DFT-PBEsol predicts that a neutral Te vacancy defect in a sheet of HfSeTe (48-atom supercell) (remark: doubtful) has a workfunction of 4.68 eV.
DFT-PBEsol gives the (11-20) surface of AlB2 (P6/mmm) (6.0 Å film) a workfunction of 4.90 eV.
vdW-DF-cx gives a (010)-oriented surface of Al3CoCuNi (Amm2) (thickness t = 4.1 Å) a workfunction of 4.65 eV.
r2SCAN+rVV10 predicts that a (110)-oriented surface of zinc-blende tantalum carbide (thickness t = 10.2 Å) has a workfunction of 4.06 eV. Experimentally, TaC (Fm-3m) has a work function of 3.8 eV.